Simulation summary

[DD-PBE0 on HSE06 geometries] wurtzite gallium nitride, (Fe_Ga + Li_Ga) complex, charge -2, spin 5/2, about Cs symmetry, nucleus: Li with 4 N at 2.03 to 2.08 Å, part of the defect, 3.13 Å from the atom with the most spin: isotropic hyperfine constant a(⁷Li) = 0.85 MHz, lithium-7 axial hyperfine parameter (A∥ − a_iso)/2 = 0.94 MHz, nuclear quadrupole coupling constant of lithium-7 = -0.05 MHz, atomic spin population (Voronoi partitioning) = 0.010 electrons
[HSE] monoclinic hafnium oxide (space group P2₁/c), (Si_Hf + Liᵢ) complex, charge 0, spin 1/2, about C1 symmetry, nucleus: Li with 5 O at 1.90 to 2.21 Å, 1 Si at 2.36 Å and 4 Hf at 2.63 to 2.80 Å, part of the defect, 2.36 Å from the atom with the most spin (remark: this charge is never the stable one): isotropic hyperfine constant a(⁷Li) = 28.7 MHz, lithium-7 axial hyperfine parameter (A∥ − a_iso)/2 = 5.49 MHz, nuclear quadrupole coupling constant of lithium-7 = -0.11 MHz, atomic spin population (Voronoi partitioning) = 0.119 electrons, s-orbital spin population in the atom's PAW sphere = 0.003 electrons, p-orbital spin population in the atom's PAW sphere = 0.010 electrons
[HSE] beta-Ga2O3 (space group C2/m), F on O's site next to Li on Ga's site, charge +2, spin 3/2, on the Ga site with 4 O at a mean 1.84 Å and the O site with 4 Ga at a mean 2.01 Å, about Cs symmetry, nucleus: Li with 1 F at 1.79 Å and 3 O at 1.88 to 1.89 Å, part of the defect, 1.88 Å from the atom with the most spin (remark: the ground state is unsure): isotropic hyperfine constant a(⁷Li) = -3.86 MHz, lithium-7 axial hyperfine parameter (A∥ − a_iso)/2 = -0.82 MHz, nuclear quadrupole coupling constant of lithium-7 = -0.06 MHz, atomic spin population (Voronoi partitioning) = -0.005 electrons, s-orbital spin population in the atom's PAW sphere = -0.001 electrons, p-orbital spin population in the atom's PAW sphere = -0.003 electrons